Calculated properties

| Formula | Symmetry | Theory | Remark | Mixing energy relative to CdCN2 and HgCN2 in the R-3m structure [meV/atom] |
|---|---|---|---|---|
| CdHg2C3N6 | No. 12 | GGA-PBEsol | doubtful: the cell and its end members may not have kept one structure | -0.241 |